Formula	Symmetry	Functional	Result
cesium hexafluorocobaltate(IV)	Fm-3m, #225	r2SCAN meta-GGA	density of states within about 0.4 eV of the Fermi level 0.114 states/eV per atom; spin polarisation near the Fermi level -17.95 %; largest spin moment on one atom 3.451 μB
Zr6PtPd	Pm-3, #200	OFR2	density of states within about 0.4 eV of the Fermi level 1.126 states/eV per atom